| Compound | System | Functional | Remark | Result |
|---|---|---|---|---|
| a free-standing (101) film of 8 cation layers cut from polar orthorhombic (Pca21) ZrO2 | polar axis c, with 2 × (O replaced by 2 F) on each face per 37 Å² cell | LDA on r2SCAN+rVV10 geometries | not checked against measurements; it may have no barrier to the lower form; only metastable | vacuum-level shift on going from the negatively to the positively polarised face -2.27 eV |
| aqueous cleavage of the Si-As bond of SiH2(OH)-AsH2 (a cluster model of arsenic-doped silicon) by OH⁻ | 3 additional explicit water molecules, 1 M etchant, associative mechanism | ωB97M-V/SMD//B3LYP-D4 | this method missed its lab check | gas-phase ΔE$_{el}$ part of the activation Gibbs energy at 25 °C 45.0 kJ/mol; continuum solvation contribution to the Gibbs energy of activation at 25 °C 3.7 kJ/mol; ZPE contribution to ΔG‡ at 25 °C -2.7 kJ/mol; thermal enthalpy contribution to the Gibbs free energy of activation at 25 °C -3.6 kJ/mol; activation entropy term −TΔS‡ at 25 °C 10.0 kJ/mol |
| non-crystalline SiO$_2$ with 4.1 surface OH groups per square nanometer | reaction Mo(cht)(CO)3 → Mo(cht)(CO)2* + CO (Mo(cht)(CO)3 = tricarbonyl(cycloheptatriene)molybdenum) at a full inhibitor layer of bis(dimethylamino)dimethylsilane (bound by SiMe2(NMe2)2 + H* → SiC4H12N* + C2H7N; 2.1 per nm²), less one molecule per cell,, 1.45 nm² slab cell, gas phase at 10 Pa | transition-state theory on r2SCAN+rVV10 | not checked against measurements; a lower path may exist; an unconfirmed saddle; one patch of a glass that a learned potential made; the reference layer relaxed to a lower form; the slab has a lower form; with estimated vibrations | Arrhenius E$_a$ of the reaction from the adsorbed state at 250 °C 1.82 eV; lg(A/s⁻¹) for the forward reaction of the adsorbed reactant, T = 250 °C 12.8; log10(k/s⁻¹) from the adsorbed state at 250 °C -4.7; log k$_b$ (base 10, backward reaction, s⁻¹) at 250 °C 9.6; log10 of the reaction probability per surface collision at 250 °C -16.6 |
| gas-phase dissociation GeMe3(OCH2CF3)⁻ → GeMe2(OCH2CF3)⁻ + CH3 | - | ωB97M-V//ωB97X-D3(BJ) | not checked against measurements; the ion is at best metastable; a dipole-bound anion wouldn't show in this basis | energy change on dissociation at 0 K 0.73 eV |